Calculated properties

alpha-Al2O3 (R-3c), Ca on Al's site next to Ga on Al's site, charge 0, spin 1/2, about C1 symmetry, nucleus: Al with 6 O at 1.81 to 2.03 Å, 2.0 Å from the atom with the most spin / DD-PBE0 on HSE06 geometries (remark: the isotropic part lacks core polarization) / a_iso(²⁷Al) -15.4 MHz / ²⁷Al dipolar hyperfine coupling b (A∥ = a_iso + 2b) -0.52 MHz